amorphous SiO2 with 4.1 OH per nm², band of the antisymmetric C-H stretch of CH3 bonded to Si (4 modes per cell) at the reacting site before the step O-H* + O-SiMe2(NMe2)* → (O)2SiMe2* + HNMe2 (earlier: SiMe2(NMe2)2 binds at O-H and loses NMe2 as HNMe2), 1.5 nm² cell; GGA-PBEsol (remark: one small patch, and a learned potential made the glass); average bond length for the stretching mode: 1.103 angstrom